Simulation summary

BiOBr [Pnma]; r2SCAN+rVV10; density ρ 7.77 g/cc; energy above the convex hull of competing phases 93 meV atom⁻¹; E_coh 3.49 eV/atom [expt.: BiOBr (P4/nmm): density = 8.08 g/cm³ (288 K)]
Pr2ScRhO6 [Pmc2_1]; DFT (r2SCAN); density ρ 6.84 g/cc; energy above the convex hull of competing phases 7 meV atom⁻¹
K2GeAs2 [P-4m2]; r2SCAN+rVV10; density ρ 3.67 g/cc; E_coh 2.67 eV/atom; density of states at the Fermi level 0.37 per eV per atom
CaGa2Te4 [P-42m]; r2SCAN+rVV10; density ρ 4.53 g/cc; energy above the convex hull of competing phases 160 meV atom⁻¹; E_coh 3.28 eV/atom
NaPaO3 [R-3]; DFT (PBEsol); density ρ 6.40 g/cc
TcRh3 [R-3m]; DFT (r2SCAN); density ρ 12.21 g/cc; energy above the convex hull of competing phases 79 meV atom⁻¹; E_coh 5.71 eV/atom; density of states at the Fermi level 1.11 per eV per atom
Zr2Cd [I4/mmm]; DFT (PBEsol); density ρ 7.66 g/cc; density of states at the Fermi level 0.80 per eV per atom
Zr2N2S [P6_3/mmc]; DFT (r2SCAN); density ρ 5.52 g/cc; energy above the convex hull of competing phases -181 meV atom⁻¹; E_coh 6.77 eV/atom